At the a mean-field microkinetic model on optB88-vdW//rev-vdW-DF2 (worse than guessing on published processes) level, thermal ALD of RuSi on Ru/Si-terminated CsCl-type RuSi(110) from RuF5, then SiH2Cl2 (doses: 10 Pa for 2 s then 100 Pa for 10 s, with 5 s purges) (remark: this model missed its lab check; some by-products' volatility is assumed; saturation is unsure, as dense layers rebuild the surface; self-limited growth) shows a net Ru deposition per ALD cycle at 100 °C of 1.9 atoms/nm² and a net Si deposition per ALD cycle at 100 °C of 2.2 atoms/nm².
According to ωB97M-V/C-PCM//B3LYP-D4, the oxidative attack of H₂O₂ on the In–N bond of the In(OH)₂(H₂O)–NH₂ cluster model of InN in water (3 further explicit waters, etchant at 1 mol/L, multistep oxidation) (remark: this method missed its lab check; the change with temperature is unreliable; probably too high, as this functional overestimates saddles with a long O-O bond; the metal has fewer neighbors than in many solids, so may react far more easily than its film; the metal may hold too few waters; ωB97M-V's barriers on metals are below measured ones) has a log10 of the Eyring rate constant per bond (s⁻¹) at 80 °C and 1 M etchant of -8.7.
According to HSE06 ΔSCF on r2SCAN geometries, a Ga atom (with a share of the trapped electrons; neighbours O at 1.83, 1.83 and 1.93 Å; nearest metal Zn at 2.64 Å; 1.58 Å from the defect) at an O vacancy (charge 0; the missing O was bonded to 1 Ga and 3 Zn; nearest metals Ga at 1.6 Å, Zn at 1.6 Å, Zn at 1.9 Å, Zn at 2.5 Å and Zn at 3.3 Å) in a-InGaZnO (In:Ga:Zn = 1:3:6) (remark: not checked against measurements; a learned potential made the glass) has a gallium 2p core-level binding energy minus its mean value in the film without defects of -0.38 eV.
According to PBE0-D3(BJ)//ωB97X-D3(BJ), gas-phase SbCl₃(OH₂) fragmenting into SbCl₂(OH₂) and atomic chlorine (remark: not checked against measurements) has a dissociation energy at 0 K of 3.43 eV.
At the r²SCAN level, H interstitial in an amorphous In-Zn mixed oxide (In:Zn = 1:1 by moles of metal) (charge -1, with H bonded to Zn at 1.65 Å, In at 2.02 Å, and 2.73 Å from the nearest O) (remark: a learned potential made the glass; this method's wavenumbers just missed their lab check) shows a highest harmonic vibrational frequency of H of 1495 cm⁻¹ and a net charge on H by Bader partitioning of -0.45 e.
At the PBEsol ΔSCF on r2SCAN geometries level, an added O atom (bonded to 6 Ti at 2.16 to 2.27 Å; 4.3 Å into the electrode from the electrode's outer plane) at O on N's site (4.3 Å into the electrode from the electrode's outer plane) in a stack of metal-insulator-metal stack of monoclinic (010) ZrO₂ with (001) TiN electrodes and an additional oxygen dose of 5.5 × 10¹⁴ atoms/cm² (remark: atoms' shifts narrowly missed their lab check; one small model of the interface; the shift's zero is unsure by a few tenths of an eV; includes this model's interface dipole) shows a ΔE_B(O 1s) with respect to the mean E_B 3 to 5.5 Å from the metal in monoclinic ZrO₂(010) without the defect of 0.75 eV, an initial-state contribution to the O 1s core-level shift relative to the average line 3 to 5.5 Å from the metal in defect-free monoclinic ZrO₂(010) of 1.51 eV and a final-state binding-energy shift ΔE_final of O 1s w.r.t. the site average in pristine m-ZrO₂(010) at a distance of 3 to 5.5 Å from the metal of -0.76 eV.
At the LDA level, tetragonal (P42/nmc) HfO₂ doped with 6.25 at.% Ce (cation basis) (clamped to the polar phase's (111) plane at -1% biaxial strain, in its own lowest orientation, one quasi-random Hf30Ce2O64 cell) (remark: not checked against measurements; the tetragonal cell is distorted, and is tetragonal only on average) shows a mean optical dielectric constant of 5.09.
At the RPBE//rev-vdW-DF2 level, a C2H5C5H4 overlayer on Ni–Si-terminated NiSi(111) (1.16 nm² cell) (remark: not checked against measurements) shows a mean reaction energy per adsorbate for forming the adlayer from CH₄(g) and H₂(g), at 0.9 nm⁻² of 7.43 eV, a mean reaction energy per adsorbate for forming the adlayer from CH₄(g) and H₂(g), at 1.7 nm⁻² of 7.49 eV, a mean reaction energy per adsorbate for forming the adlayer from CH₄(g) and H₂(g), at 2.6 nm⁻² of 7.55 eV, a mean reaction energy per adsorbate for forming the adlayer from CH₄(g) and H₂(g), at 3.5 nm⁻² of 8.17 eV and a mean reaction energy per adsorbate for forming the adlayer from CH₄(g) and H₂(g), at 4.3 nm⁻² of 8.75 eV.